DFT results

## YRhPt2Si2 (P-3m1)
DFT (r2SCAN) results
nearest neighbours (Pt–Si): 2.40 Å
nearest neighbours (Rh–Si): 2.65 Å
nearest neighbours (Y–Pt): 3.07 Å

## HfCoC (P-62m, hexagonal)
DFT (r2SCAN) results
plasma frequency: 1.98 eV
rms Fermi velocity: 2.95 ×10⁵ m/s
resistivity times mean free path: 39.4 ×10⁻¹⁶ Ω m²
lowest plasma frequency: 1.79 eV
highest plasma frequency: 2.31 eV
resistivity times mean free path along best axis: 31.2 ×10⁻¹⁶ Ω m²